compound	symmetry	system	functional	remark	result
CdV2Cl6	C2/m, no. 12	-	SOGGA	not the ground state	max. atomic spin moment ms 2.609 μ_B
cubic ZrMnF6	Fm-3m, no. 225	-0.5% biaxial strain in the (001) plane	PBE0	-	max. atomic spin moment ms 4.473 μ_B; strain-induced change in total energy 0.520 meV/atom; average in-plane stress (tensile positive) -0.959 GPa
VZrO4	Pc, no. 7	-	optB88-vdW+U	-	max. atomic spin moment ms 1.010 μ_B
MnScNaCl6	P312, no. 149	-	DFT-LDA	-	max. atomic spin moment ms 4.290 μ_B